First-principles data

ωB97M-V//r2SCAN+rVV10 gives In(acac)3 adsorbed on bare β-Ga2O3(010) (molecular adsorption, coverage 0.49 nm⁻²) (remark: not checked against measurements; partly dissociated, with a bond stretched by over 18%; the surface is metastable, as it has a lower form) an adsorption energy (negative if bound) of -5.98 eV.

rev-vdW-DF2//r2SCAN+rVV10 predicts that InMe3 adsorbed on amorphous Al2O3 with 7.2 OH per nm² (molecular adsorption, coverage 0.90 nm⁻²) (remark: not checked against measurements; one small patch, and a learned potential made the glass; the surface is metastable, as it has a lower form; at best metastable, as a reacted form is lower in r2SCAN+rVV10; a bond of the surface opens) has an adsorption energy (negative if bound) of -1.03 eV.

HSE06-D3//r2SCAN+rVV10 predicts that HfCp(NMe2)3 adsorbed on β-Si3N4(0001) with 6.0 NH2 and 6.0 NH per nm² (molecular adsorption, coverage 0.67 nm⁻²) (remark: not checked against measurements) has an adsorption energy (negative if bound) of -0.86 eV.

RPBE-D3//r2SCAN+rVV10 gives HBr adsorbed on amorphous InGaZnO4 with 6.9 OH per nm² (coverage 0.86 per nm², intact) (remark: not checked against measurements; one small patch, and a learned potential made the glass; the surface is metastable, as it has a lower form; at best metastable, as a reacted form is lower in r2SCAN+rVV10) an adsorption energy (negative if bound) of -0.44 eV.

vdW-DF2 predicts that CpH adsorbed on Ru(0001), with a full layer of H in fcc hollows (molecular adsorption, coverage 0.99 nm⁻²) (remark: not checked against measurements) has an adsorption energy (negative if bound) of -0.41 eV.

r2SCAN+rVV10 gives atomic Cl adsorbed on diamond(111), with one H on each top C atom (coverage 1.14 per nm²) (remark: not checked against measurements; the gap nearly closes, so it's sensitive to the cell and method) an adsorption energy (negative if bound) of -1.21 eV and an adsorption energy E_ads, with ½ E(Cl2) as the adsorbate reference of 0.10 eV.

optB88-vdW//rev-vdW-DF2 gives HI adsorbate on PtSi(011) with Si termination, indexed with axes b < a < c (remark: the same calculation in rev-vdW-DF2 missed its lab check; some starts fell apart, so it may be short-lived) an adsorption energy E_ads (negative = bound) of -0.34 eV.

RPA@PBEsol//r2SCAN+rVV10 gives NH3 on hydroxylated monoclinic HfO2(-111) with 2.3 terminal and 2.3 bridging OH per nm² (molecular adsorption, coverage 0.76 nm⁻²) (remark: not checked against measurements) an adsorption energy (negative if bound) of -1.37 eV.